Calculated properties

Formula, Space group, Functional, Volume [Å³ per atom]
KMn(SeO4)2, "P-1, no. 2", r2SCAN, 14.8
Sc2Hf2CuP4, "P-6m2, no. 187", r2SCAN, 17.3
RaThTi2O6, "P21, no. 4", r²SCAN+U, 13.3
CdI2-type zirconium diselenide, -, r²SCAN+D4, 26.1
LiYPt2, "Fm-3m, no. 225", r2SCAN, 17.9
CsP2N3F2, Pmn21, r2SCAN, 17.2
Li5V2Mo3O10, "P-1, no. 2", r²SCAN+U+rVV10, 9.6
Mn2AuGe, "P4/mmm, no. 123", r2SCAN, 15.9
LuCu2Si2, "I4/mmm, no. 139", r2SCAN, 15.0
LaFeSi, "P4/nmm, no. 129", r2SCAN, 20.7
Tl3Mn3O3(BO3)2, "P321, no. 150", r2SCAN, 13.6
Na11Bi4, "Pm, no. 6", r2SCAN, 32.2